Calculated properties

crystal	symmetry	system	theory	remark	result
InTe2	P-3m1	-	r2SCAN+rVV10	-	layer exfoliation energy 30.0 meV Å⁻²; exfoliation energy excluding the vdW contribution 16.4 meV Å⁻²
hexagonal YGe3	P-62m	-	DFT (r2SCAN)	-	ρ 5.45 g/cc; crystal binding energy relative to isolated atoms 4.29 eV/atom; DOS at EF 0.227 per eV per atom
rhombohedral TlScInO2	R-3m	-	DFT (r2SCAN)	-	average volume per atom 18 Å3/atom
Zr5C4N	R-3m	(10-110) surface	DFT (r2SCAN)	on (1 0 −1 10), with the saddle 0.08 eV below the gas	NH3 dissociation barrier starting from the gas-phase molecule at the r2SCAN level 0.00 eV
MgInSbTe	Pmn21	neutral Te vacancy	r2SCAN+rVV10	-	change in total supercell magnetisation on introducing a vacancy 0.00 Bohr magnetons
orthorhombic La3Ga2CrO9	P212121	-	DFT (r2SCAN)	-	bulk modulus K 182 GPa
triclinic GaVO3(OH)2	P-1	-	r2SCAN+rVV10	-	layer exfoliation energy 23.8 meV Å⁻²
monoclinic KSr7Cu4(AsO4)7(SO4)	Pm	-	r2SCAN+U	-	max. atomic moment 0.71 Bohr magnetons; magnetization 0.00 T; FM stabilisation energy against the most favourable competing order -10 meV per magnetic atom